Simulation summary

[DFT-PBEsol] SnGe (P63mc) (remark: doubtful): near-Fermi-level density of states (DOS, window half-width ≈ 0.2 eV) = 0.044 states/eV per atom
[revPBE+D3(BJ)] CuSnO₂ (P4mm), free-standing 2D crystal, 1 ML (remark: doubtful): near-Fermi-level density of states (DOS, window half-width ≈ 0.2 eV) = 0.237 states/eV per atom
[DFT (LDA)] SnFe₃(110) surface (Fm-3m), t_film = 6.3 Å: near-Fermi-level density of states (DOS, window half-width ≈ 0.2 eV) = 1.042 states/eV per atom, electron spin polarization in an energy window around EF = -45.07 %, maximum spin magnetic moment on a single atom = 2.520 μB
[DFT-PBE] CaFe2PAs (I4mm), (100) surface, 7.7 Å film (remark: doubtful): near-Fermi-level density of states (DOS, window half-width ≈ 0.2 eV) = 0.875 states/eV per atom
[DFT (LDA)] CsCl-type ruthenium aluminide(110) surface, t_film = 12.5 Å: near-Fermi-level density of states (DOS, window half-width ≈ 0.2 eV) = 0.890 states/eV per atom
[DFT-PBE] Ni₃Fe₂Mn(001) surface (P2/m), t_film = 18.2 Å: near-Fermi-level density of states (DOS, window half-width ≈ 0.2 eV) = 0.893 states/eV per atom, electron spin polarization in an energy window around EF = -10.11 %, maximum spin magnetic moment on a single atom = 2.898 μB
[optB88-vdW] Ni2InBi (Pmn21): near-Fermi-level density of states (DOS, window half-width ≈ 0.2 eV) = 0.675 states/eV per atom
[BLYP] WMoGe2Si2 (C2/m), (100) surface, 16.2 Å film: near-Fermi-level density of states (DOS, window half-width ≈ 0.2 eV) = 0.452 states/eV per atom